DFT results

Q: What does r2SCAN+rVV10//rev-vdW-DF2 give for the reaction CH2C* → CH2* + C* on Si-terminated PtSi(011) (axes b < a < c) (remark: the same calculation in rev-vdW-DF2 missed its lab check; the surface itself rearranges)?
A: The activation barrier relative to the adsorbed reactant is 2.33 eV.

Task: estimate the r2SCAN+rVV10//rev-vdW-DF2 result for dissociation of adsorbed O₂ into 2 adsorbed O atoms on Ir(111) (remark: the same calculation in rev-vdW-DF2 missed its lab check).
Answer: activation barrier relative to the adsorbed reactant 0.22 eV and apparent activation energy relative to the gas-phase reactant -1.32 eV